First-principles data

Formula, System, Functional, Remark, C_Q(¹¹⁵In) [MHz]
"InGaZnO4 (amorphous, low density, 5.24 g/cm³)", "In atom (bonded to 6 O; to 5 O without the defect; 2.85 Å from the defect) at interstitial H (charge -1; as a hydroxyl; nearest metals Zn at 2.5 Å, Ga at 2.7 Å, In at 2.9 Å, Ga at 3.3 Å and Ga at 3.6 Å)", LAK on r²SCAN geometries, "such values missed their lab check, which had only other elements; a learned potential made the glass; metals trap two of the electrons, and in HSE06 such forms are almost never as stable as charge +1; includes a lasting rearrangement of the glass", 184